Computed values

## CdKAs [P4/nmm, #129]
r2SCANh results
calculated smallest direct gap: 1.088 eV

## GaIn2YN4 [P3m1, #156], keeping the ScIn2GaN4 lattice
HSE results
calculated smallest direct gap: 1.918 eV